DFT results

Within DFT-PBEsol, a neutral antimony vacancy defect (VSb) (site 1 of 7) in InGa7PSb7 [Cm, monoclinic] (32-atom cell, from the pure elements) (remark: doubtful: it relaxed to a cell whose proportions differ from the given one's by over 8%) is found to have an energy of formation of 2.16 eV.

A neutral copper vacancy defect (VCu) in Cu3Al intermetallic [P6_3/mmc, hexagonal] (24-atom cell, Al-rich) was studied in DFT-HSE06 (remark: doubtful: it includes the strain energy of another functional's geometry), where its energy of formation equals 0.77 eV.

Neutral interstitial carbon (C_i) in Ge6C [R3m, rhombohedral] (42-atom cell, C-rich) was studied in DFT-HSE06 (remark: doubtful: it includes the strain energy of another functional's geometry), where its energy of formation equals 0.93 eV.

A neutral germanium vacancy defect (VGe) in niobium germanide (Nb2Ge) [I4/mcm, tetragonal] (24-atom cell, Nb-rich) was studied in r2SCAN+SOC (remark: doubtful: it includes the strain energy of another functional's geometry), where its energy of formation equals 1.54 eV.

Within DFT-r2SCAN, a neutral germanium vacancy defect (VGe) (site 1 of 14) in SnGe14Si [R3m, rhombohedral] (48-atom cell, from the pure elements) (remark: doubtful) is found to have an energy of formation of 2.87 eV.

Within DFT-PBEsol, a neutral nitrogen vacancy defect (VN) (site 3 of 4) in Zr7TaC4N4 [Pm, monoclinic] (32-atom cell, from the pure elements) is found to have an energy of formation of 2.49 eV.

A neutral indium-on-niobium antisite defect (InNb) in NbCuIn2 intermetallic [P4/mmm, tetragonal] (32-atom cell, from the pure elements) was studied in DFT-PBEsol, where its energy of formation equals 2.11 eV.

Neutral boron at an interstitial site (B_i) in Ta3W2Mo3 intermetallic [R-3m, rhombohedral] (32-atom cell, from the pure elements) was studied in MACE-MPA-0 (machine-learned potential), where its energy of formation equals 1.41 eV.

A neutral oxygen vacancy defect (VO) (site 4 of 5) in scandium aluminum niobium oxide (Sc2AlNbO7) [Cm, monoclinic] (33-atom cell, from the pure elements) was studied in MACE-MPA-0 (machine-learned potential), where its energy of formation equals 6.13 eV.

A neutral carbon vacancy defect (VC) (site 4 of 5) in hafnium zirconium molybdenum carbide (Hf2Zr2MoC5) [R3m, rhombohedral] (30-atom cell, from the pure elements) was studied in DFT-r2SCAN, where its energy of formation equals -0.40 eV.

Neutral boron at an interstitial site (B_i) in Sr3Mg2In9 intermetallic [C2/m, monoclinic] (28-atom cell, from the pure elements) was studied in SevenNet-l3i5 (machine-learned potential), where its energy of formation equals 2.03 eV.

Within AM05, a neutral Pt vacancy in Rb2PdPtO4 [Pm] (32-atom cell, from the pure elements) (remark: doubtful: it includes the strain energy of another functional's geometry) is found to have an energy of formation of 3.12 eV.

Within rVV10, a neutral selenium vacancy defect (VSe) (site 2 of 4) in magnesium lead tin selenide (Mg2PbSnSe4) [Pmm2, orthorhombic] (32-atom cell, from the pure elements) (remark: doubtful: it includes the strain energy of another functional's geometry) is found to have an energy of formation of 2.21 eV.

A neutral Pt vacancy in CoPt2Al4 [R-3m] (28-atom cell, from the pure elements) was studied in rVV10 (remark: doubtful: it includes the strain energy of another functional's geometry), where its energy of formation equals 3.03 eV.

A neutral Cu vacancy in Ti2Pt2Cu2InAl [P-4m2] (32-atom cell, from the pure elements) was studied in SG4, where its energy of formation equals 0.30 eV.

A neutral silicon-on-palladium antisite defect (SiPd) in calcium palladium silicide (Ca2Pd2Si) [Fdd2, orthorhombic] (30-atom cell, from the pure elements) was studied in optB88-vdW (remark: doubtful: it includes the strain energy of another functional's geometry), where its energy of formation equals 1.15 eV.

Within WC, a neutral palladium vacancy defect (VPd) (next to 3 Ca and 6 In) in CaPdIn intermetallic [P31m, trigonal] (27-atom cell, from the pure elements) (remark: doubtful: it includes the strain energy of another functional's geometry) is found to have an energy of formation of 1.68 eV.

A neutral Ta vacancy (next to 6 Co and 6 Ru) in Ta2NbRu4Co5 [Pm] (24-atom cell, from the pure elements) was studied in DFT-HSE06 (remark: doubtful: it includes the strain energy of another functional's geometry), where its energy of formation equals 5.63 eV.

A neutral bismuth-on-strontium antisite defect (BiSr) in strontium bismuth zirconium oxide (SrBi2ZrO6) [R3, rhombohedral] (40-atom cell, from the pure elements) was studied in r2SCAN+D3(BJ), where its energy of formation equals 5.61 eV.

Within mBEEF, a neutral Rh vacancy (site 3 of 3) in Sr3Rh8B6 [Fmmm] (34-atom cell, from the pure elements) (remark: doubtful: it includes the strain energy of another functional's geometry) is found to have an energy of formation of 2.97 eV.

Within DFT-PBEsol, a neutral antimony-on-aluminum antisite defect (SbAl) (next to 2 P and 2 Sb) in Al5PSb4 [Imm2, orthorhombic] (70-atom cell, from the pure elements) is found to have an energy of formation of 1.23 eV.

Within DFT-PBEsol, a neutral Pd vacancy (10-fold site) in Ca2Pd6Ge3 [P31m] (33-atom cell, from the pure elements) is found to have an energy of formation of 1.45 eV.

Within GAM, a neutral Bi vacancy in LiBaBi [P4/nmm] (24-atom cell, from the pure elements) (remark: doubtful) is found to have an energy of formation of 2.54 eV.

A neutral H interstitial in Cd4HgTe5 [Cm] (30-atom cell, from the pure elements) was studied in DFT-r2SCAN (remark: doubtful), where its energy of formation equals 1.54 eV.

Within DFT-r2SCAN, a neutral P vacancy in SrAuP [I-4m2] (30-atom cell, from the pure elements) is found to have an energy of formation of 1.67 eV.

A neutral iron vacancy defect (VFe) in Mg2FePd9 intermetallic [P4/mmm, tetragonal] (48-atom cell, from the pure elements) was studied in BEEF-vdW (remark: doubtful: it includes the strain energy of another functional's geometry), where its energy of formation equals 1.34 eV.

A neutral P vacancy in CsCaP [P4/nmm] (48-atom cell, from the pure elements) was studied in DFT-HSE06 (remark: doubtful: it includes the strain energy of another functional's geometry), where its energy of formation equals 4.05 eV.

A neutral molybdenum vacancy defect (VMo) (site 1 of 5) in WMo5Ir4Pt2 intermetallic [Pmm2, orthorhombic] (48-atom cell, from the pure elements) was studied in MACE-MPA-0 (machine-learned potential), where its energy of formation equals 2.12 eV.

Within DFT-HSE06, a neutral yttrium vacancy defect (VY) in yttrium silver hafnium sulfide (YAgHfS4) [Imma, orthorhombic] (28-atom cell, from the pure elements) (remark: doubtful: it includes the strain energy of another functional's geometry) is found to have an energy of formation of 10.15 eV.

A neutral carbon vacancy defect (VC) in Y2CS [R-3m, rhombohedral] (28-atom cell, from the pure elements) was studied in DFT-PBEsol, where its energy of formation equals 0.50 eV.

A neutral nitrogen vacancy defect (VN) (site 2 of 3) in Zr7CN6 [C2/m, monoclinic] (42-atom cell, from the pure elements) was studied in optB88-vdW (remark: doubtful: it includes the strain energy of another functional's geometry), where its energy of formation equals 3.92 eV.

A neutral manganese vacancy defect (VMn) (site 2 of 2) in Mn2Fe2Co2GaAl [P-4m2, tetragonal] (32-atom cell, from the pure elements) was studied in DFT-PBEsol (remark: doubtful), where its energy of formation equals 2.82 eV.